compound  symmetry  method  remark  result
BaYLiS3  P21/m  MACE-MPA-0 (machine-learned potential)  without LO-TO splitting  highest zone-center phonon 401 cm-1
tetragonal BePb3S4  I-42m  DFT-HSE06  -  volume 29 Å³/atom
orthorhombic VTe5  Cmcm  PBEsol+DMFT  -  largest lasting moment of a d shell in the paramagnet 1.457 μB; largest instantaneous moment of a d shell 2.171 μB
tetragonal Ni3RhPt4  I4/mmm  DFT-PBEsol  -  volume 13 Å³/atom